{"formula": "AuTaN2", "sg": "R-3m", "xc": "r²SCAN+rVV10", "net magnetization [μ_B/atom]": 0.00}
{"formula": "MnFe2TeSe3", "sg": "P1", "xc": "r2SCAN meta-GGA", "net magnetization [μ_B/atom]": 0.71}
{"formula": "CsAgRe2O8", "sg": "P-3m1", "xc": "HSE06 hybrid DFT", "net magnetization [μ_B/atom]": 0.00}
{"formula": "BiSbI2", "sg": "C2/m", "xc": "r²SCAN+rVV10", "net magnetization [μ_B/atom]": 0.00}